DFT results

* RbCrF3 [C2/c]: r²SCAN+U theoretical least direct gap 1.36 eV
* triclinic ThI3Cl [P-1, no. 2]: HSE06 theoretical least direct gap 3.40 eV
* LiAuBr4 [C2/c]: HSE06+D3 theoretical least direct gap 2.10 eV, theoretical band gap with spin-orbit coupling 1.87 eV, density 5.48 g/cm³, energy above competing phases -31 meV/atom
* Cu3SnI6 [P312]: HSE06 theoretical least direct gap 0.32 eV
* CuGa2Se3Br [Cm]: HSE06 theoretical least direct gap 1.67 eV
* trigonal Li2AlO2F [P-3m1, no. 164]: HSE06 theoretical least direct gap 8.68 eV
* tetragonal bismuth oxysulfide [P4/nmm, no. 129]: HSE06 theoretical least direct gap 1.32 eV
* monoclinic Hf2NbO5N [Pc, no. 7]: HSE06 theoretical least direct gap 4.21 eV, density 8.95 g/cm³, energy above competing phases 84 meV/atom
* monoclinic Sc2GeF8 [C2/m, no. 12]: HSE06 theoretical least direct gap 5.81 eV
* BaRu2O6 [P-31m]: r²SCAN+rVV10 theoretical least direct gap 0.98 eV
* orthorhombic Au2BrCl [Cmm2, no. 35]: r²SCAN+rVV10 theoretical least direct gap 2.08 eV
* Mg2Si [Fm-3m]: r²SCANh theoretical least direct gap 2.91 eV, density 2.01 g/cm³ [measured: smallest direct gap 2.17 eV, density 1.94 g/cm³ (cubic, 298 K)]